Computed values

Formula; Space group; Functional; Result
AuO4V; C2/c, monoclinic; PBE; mean atomic volume 17.8 Å³/atom
INaO6Ra2; Fm-3m, cubic; r2SCAN; ΔHf -1.97 eV/atom